{"compound": "In2Se2S", "space_group": "I41md", "system": "electrons", "method": "r²SCAN + spin-orbit coupling", "thermoelectric power (TEP) at room temperature with doping of 1e+18 per cubic centimetre [uV/K]": -317, "thermoelectric power (TEP) at room temperature with doping of 1e+19 per cubic centimetre [uV/K]": -139, "thermoelectric power (TEP) at room temperature with doping of 1e+20 per cubic centimetre [uV/K]": -39}